Simulation summary

According to r2SCAN on r2SCAN+rVV10 geometries, a W atom (bonded to 5 Cl, and to Co and 2 Si of the surface) of intact adsorbed WCl5 on bare CoSi2(111), ending in a Si-Co-Si trilayer (coverage 0.91 per nm²) (remark: may be in another magnetic state; at best metastable, as a reacted form is lower) has a net Bader charge of the tungsten atom in the ground state of 1.68 e, a Q_Bader of W (final state, incl. core-hole charge) of 1.28 e, a local spin magnetic moment on W in the ground state of -0.01 μB, a local spin moment ms(W) with the core hole present of -1.53 μB and an adsorbate Bader electron gain in the core-hole state (overstates charge transfer) of 1.21.